Calculated properties

formula; case; theory; remark; quadrupole coupling C_Q of ¹⁷O [MHz]; field-gradient asymmetry η
amorphous InGaZnO4 generated with a cooling rate of 3 K/ps; "O atom (bonded to 1 In, 2 Ga and 1 Zn; 2.89 Å from the defect) at an O vacancy holding two H (charge 0; as two H on metals; the missing O was bonded to 1 In, 1 Ga and 1 Zn; nearest metals Zn at 2.1 Å, In at 2.1 Å, Zn at 2.7 Å, Ga at 3.0 Å and Ga at 3.1 Å)"; r2SCAN meta-GGA; "such values missed their lab check; a learned potential made the glass; the sign means little, as η is near 1"; -2.90; 0.92